PBEsol+U run on Ni2GeO4 (#141) finished: largest local spin magnetic moment μ_spin = 1.784 μ_B; vs lab value: Ni2GeO4 (spinel, Fd-3m): ordered moment = 2.2 μB (for Ni, neutron diffraction)
DFT (PBE) run on NbW (#65), neutral vacant W site (Va_W), in the tungsten-rich limit, using a cell of 32 atoms finished: defect formation energy = 4.04 eV
DFT (PBE) run on (110) chalcopyrite CdSnAs2 surface, slab thickness = 4.3 Å finished: electron affinity (EA) = 4.15 eV; vs lab value: CdSnAs2 (I-42d): electron affinity = 4.9 eV
MACE-MPA-0+D3(BJ) (machine-learned potential) run on Ga6As2SbP3 (#8) finished: atomic volume = 22.5 A^3/atom
DFT (PBEsol) run on wolframite-type MnMoO4 (P2/c), Ga substituting for Mn, 1 in 4 (remark: not the ground state) finished: substitutional energy = -0.09 eV
DFT (PBE) run on (010) alpha-ZrSi surface, slab thickness = 7.5 Å finished: N(E) within ~0.2 eV of EF = 0.459 states/eV per atom
PBE+D3(BJ) run on (001) B1 SrS surface, slab thickness = 9.0 Å finished: ionization potential (IP) = 4.51 eV
r2SCAN+D4 run on InAlAsSb (R3m), (11-20) surface, 7.8 Å film finished: vacuum work function = 3.90 eV
DFT (PBEsol) run on Ga6N5P (#8), substitutional O impurity at the N site (O_N) (site 3 of 5), 1/10 substitution finished: calculated E_LUMO − E_HOMO = 0.000 eV
SCAN run on Cd2TiSnO6 (#146), substitutional In impurity at the Cd site (In_Cd) (site 1 of 2), 1/8 substitution (remark: doubtful: it includes the strain energy of another functional's geometry) finished: substitutional energy = 0.24 eV
DFT (PBEsol) run on Hf3ZrC2N2 (#25), neutral vacant N site (Va_N) (next to 6 Hf), 32-atom simulation cell, with respect to the elemental phases finished: defect formation energy = 3.79 eV
DFT (PBEsol) run on (010) LiTaO3 surface (#63), slab thickness = 15.1 Å finished: specific surface energy = 3.14 J m⁻²